Crystal & Space group & Functional & Remark & Result \\
\hline
Na$_{5}$NpO$_{6}$ & C2/m & DFT-r2SCAN & - & shear modulus 38.8 GPa; Young's modulus 95.8 GPa; Poisson ratio 0.23; density 4.83 g/cm³; hydrostatic bulk modulus 59.7 GPa; universal anisotropy index 0.19 \\
C9H6FeO8 & P-1 & r2SCAN+rVV10 & - & electrons per atom (filled shells, O 2p) 4.4; band centre from the valence band top (filled shells, O 2p) -5.65 eV \\
RbNpAu2Sb2 & P-3m1 & DFT-HSE06 & - & theoretical band gap 0.00 eV \\
LiAgPdCl$_{6}$ & P4$_{2}$nm & r2SCAN+SOC & - & valence spin splitting 8 meV; conduction spin splitting 0.00 meV; conduction spin splitting coefficient α 0.15 eV Å \\
Y$_{5}$NiPb$_{3}$ & P6$_{3}$/mcm & DFT-r2SCAN & metallic, and in good metals electrons carry most of the heat & bulk over shear modulus 1.71; longitudinal sound speed 3.82 km/s; transverse sound speed 2.19 km/s; mean sound speed 2.44 km/s; Debye temperature 242 K; minimum lattice thermal conductivity 0.51 W/(m K) \\
Ra$_{2}$MnBr$_{6}$ & P2$_{1}$/c & r2SCAN+U+rVV10 & - & nearest neighbours (Mn–Br) 2.66 Å; nearest neighbours (Ra–Br) 3.33 Å \\
C$_{16}$H$_{18}$Br$_{2}$N$_{2}$Zn & P2$_{1}$/m & r2SCAN+rVV10 & - & volume 10.7 Å³/atom \\
Rh$_{2}$SnSb & Pmn2$_{1}$ & DFT-r2SCAN & - & plasma frequency 3.53 eV; rms Fermi velocity 7.44 ×10⁵ m/s; resistivity times mean free path 30.0 ×10⁻¹⁶ Ω m²; lowest plasma frequency 2.46 eV; highest plasma frequency 4.83 eV; resistivity times mean free path along best axis 16.3 ×10⁻¹⁶ Ω m² \\
NaTlPuBr$_{6}$ & P$\bar{3}$1c & r2SCAN+U & - & mean Bader basin volume (Na) 9.8 Å³; mean Bader basin volume (Tl) 34.3 Å³; mean Bader basin volume (Pu) 19.3 Å³; mean Bader basin volume (Br) 43.2 Å³ \\
CaPd$_{4}$Ga$_{2}$ & P4$_{2}$/mnm & DFT-r2SCAN & - & interband ε2 (0.5 eV) 57; interband ε2 (0.75 eV) 40; interband ε2 (1 eV) 35; interband ε2 (1.25 eV) 25; interband ε2 (1.5 eV) 24; interband ε2 (2 eV) 16 \\
SnB4S7 & Pmn21 & DFT-r2SCAN & - & gap slope with pressure -13.7 meV/GPa; theoretical gap slope with log volume 0.81 eV; theoretical least direct gap slope with log volume 0.14 eV; hydrostatic bulk modulus 58.8 GPa \\
Sr$_{2}$ScZrO$_{6}$ & C2/m & DFT-r2SCAN & - & mean Bader charge (Sr) 1.63 e; mean Bader charge (Sc) 2.10 e; mean Bader charge (Zr) 2.63 e; mean Bader charge (O) -1.33 e \\